Simulation summary

Calculations on MnO₄RbV (R3̄) with PBE+U yield a lattice constant a of 5.301 angstrom and a c-axis length of 30.19 angstrom. With GGA-PBE, we obtain for YNi4Zn4Al4 (I4/mmm) a lattice constant a of 8.625 angstrom and a c-axis length of 4.974 angstrom.